Simulation summary

[HISS] V_O near the a-SiO₂/1L-MoS₂ interface, 7.5 Å into the amorphous SiO2 from interface 1, at a site bonded to 2 Si (remark: one site in one model; shallow levels aren't counted; includes a wider rearrangement of the stack): stable charge state with the Fermi level at the VBM of monolayer MoS₂ = 2 e, net charge of the most stable defect state when the Fermi level is aligned with the CBM of the MoS₂ monolayer = 0.00 e